| Formula | Symmetry | System | Method | Remark | Result |
|---|---|---|---|---|---|
| Be2Cd2HgTe5 | R3m | - | PET-OMAD-S (machine-learned potential) | - | bulk modulus B 45 GPa |
| HfZrN2 | C2/m | - | PET-OMat-S (machine-learned potential) | - | formation energy from the elements -1.8 eV atom⁻¹ |
| ZnPO3 | R3 | - | PBE+D3(BJ) | - | formation energy from the elements -1.5 eV atom⁻¹ |
| L12 AuCu3 | Pm-3m | (111) surface, 4.3 Å film | DFT (PBEsol) | - | workfunction 5.1 eV |
| Ga3AlN4 | Pm | - | DFT (PBEsol) | - | unit-cell parameter a 5.145 Å; b 3.166 Å; unit-cell edge length c 5.481 Å |
| IrNi7Ge2Si6 | Pm | neutral Si(i), 32-atom cell, μ_i = μ_i(pure element) | DFT-LDA | doubtful: it includes the strain energy of another functional's geometry | formation enthalpy 1.5 eV |
| Bi4SSeTe4 | C2/m | sheet, 1 layer | DFT-LDA | - | valence band maximum below the vacuum level 5.6 eV |
| Mo4Se5S3 | Cm | neutral V(Se) (site 2 of 5), 24-atom cell, μ_i = μ_i(pure element) | r2SCAN meta-GGA | doubtful: it includes the strain energy of another functional's geometry | formation enthalpy 2.7 eV |
| Ge3Si3C2 | Pmm2 | B(Ge) (site 5 of 6), B doping level: 16.7% | DFT (PBEsol) | - | unit-cell parameter a 3.370 Å; b 3.394 Å; unit-cell edge length c 20.22 Å; mean distance between the dopant and its 4 nearest neighbours 2.013 Å; volume change per atom -6.849 % |
| rock-salt SrS | Fm-3m | (110) surface, 4.2 Å film | revPBE+D3(BJ) | - | E_surf 1.0 J m⁻² |
| IrCoGeSi | P2_1 | - | SevenNet-0 (machine-learned potential) | - | mean atomic volume 14 Å³ per atom |
| MgZn2Te3 | P3m1 | - | SCAN | - | theoretical smallest direct gap 1.689 eV |